CdInSbTe (R3m), Y_Cd
functional: HSE06
transition level above valence band (+1/0): 0.81 eV
transition level below conduction band (+1/0): 0.00 eV

CdZn4Te4Se (Imm2), F on Se's site
functional: HSE06
transition level above valence band (+1/-1): 1.30 eV
transition level below conduction band (+1/-1): 0.73 eV

SrCa5O6 (C2/m), F on O's site, site 8j at 0.24 0.33 0.75
functional: r2SCAN with HSE06 band edges
transition level above valence band (+1/0): 5.16 eV
transition level below conduction band (+1/0): 0.03 eV

α-quartz GeO2 (P3_121), Y_Ge-Si_Ge
functional: PBE0
remark: Si_Ge–Y_Ge can rearrange into a lower defect; the host may rearrange around Si_Ge–Y_Ge(+1)
transition level above valence band (+1/0): 1.51 eV

gold(III) oxide (Fdd2), substitutional neodymium impurity at the gold site
functional: r2SCAN with HSE06 band edges
remark: 4f levels left out
transition level above valence band (+1/0): 0.27 eV
transition level below conduction band (+1/0): 2.24 eV

beta-Si3N4 (P6_3/m), C_Si-C_Si
functional: HSE06
transition level above valence band (+1/0): 1.32 eV
transition level below conduction band (+1/0): 4.46 eV
transition level above valence band (0/-2): 3.20 eV
transition level below conduction band (0/-2): 2.58 eV

ferroelectric LiTaO3 (R3c), Li vacancy
functional: r2SCAN with HSE06 band edges
remark: further charges may be stable
transition level above valence band (0/-1): 0.95 eV
transition level below conduction band (0/-1): 4.43 eV

4H-SiC, V_C-Cl_C
functional: HSE06
transition level above valence band (+3/+2): 1.00 eV
transition level below conduction band (+3/+2): 2.14 eV